Calculated properties

Al-substituted Hf site at the (1̄11) twin boundary of monoclinic-phase HfO₂ (most stable site, charge -1, one solute atom per 1.32 nm²) was studied in DFT-r2SCAN (remark: no finite-size charge correction; the two grains differ in potential), where its r_min(Al–O) measured from the solute equals 1.80 Å, its Bader charge of the Al solute equals 2.58 e and its Voronoi atomic volume of segregated Al equals 9.0 Å^3.